Task: estimate the r2SCAN meta-GGA result for the cadmium iron oxide CdFe2O4 (space group Imma).
Answer: me* 1.75 m0